{"formula": "cubic Cs4Pb3GeBr12", "sg": "No. 229", "xc": "MACE-MPA-0 (machine-learned potential)", "polycrystalline longitudinal elastic wave velocity vl [km s⁻¹]": 2.732, "isotropic aggregate VS [km s⁻¹]": 1.429, "elastic Debye temperature θD [K]": 137.4}